Calculated properties

Crystal  Symmetry  Method  Real part of the dielectric function at 633 nm  Imaginary part of the dielectric function at 633 nm
Zn3Cu2Y  P6/mmm  r²SCAN  -10  8.0
Sn3Ir9Y3Si2  P-62m  r²SCAN  2.4  17
Mn3GeN  Pm-3m  r²SCAN  -0.17  19
AlGaSc2  Pmma  r²SCAN  -2.4  29
IrRhLu2  Fm-3m  r²SCAN  -10  11
AlCo2Nd2  Immm  r²SCAN  -3.6  20
Y5Te6  C2/m  r²SCAN+rVV10  3.8  1.3
GaY3C  Pm-3m  r²SCAN  7.9  16
GaVS2  P-6m2  r²SCAN  3.7  18
Al3Au2Y2  C2/m  r²SCAN  -6.5  20
Zr3NiGa3  C2/m  r²SCAN  1.3  16
Ce (cerium)  Cmcm  r²SCAN  -12  34
Ca2Ir3PdGe4  P-4m2  r²SCAN  -11  13
Ti4ZnSnC2  P-6m2  r²SCAN  -1.2  17
NiTeSe  Cm  r²SCAN+rVV10  -4.9  22
ZnRuNiMn  P4mm  r²SCAN  0.50  31
La2Ni2Si  Immm  r²SCAN  -1.2  22
SrRh2Zn2  I4/mmm  r²SCAN  -6.9  15
AlPd2La  Pnma  r²SCAN  -3.7  20
Sn6TeSe3S2  C2/m  r²SCAN+rVV10  16  24
Cr4CoCuS8  F-43m  r²SCAN  7.5  3.4
IrRu3V2  P2/m  r²SCAN  4.8  51
Zn5Au  Cm  r²SCAN  -15  38
AuPtRh2Sc4  R-3m  r²SCAN  -6.2  7.9
WScC2  R-3m  r²SCAN  5.2  13
ZnPd2Sr6  P-31m  r²SCAN  -9.2  8.1
ZnRhY2  Amm2  r²SCAN  -4.2  16
Zn4Ag5Cu2  C2/m  r²SCAN  -19  8.5
Mo4Zr9B  P63/mmc  r²SCAN  1.5  30
SnZn5Ag7  Imm2  r²SCAN  -24  29
Zr12PtIn3  P4/mmm  r²SCAN  -6.8  20
Ca6ScS8  Fm-3m  r²SCAN  3.7  0.04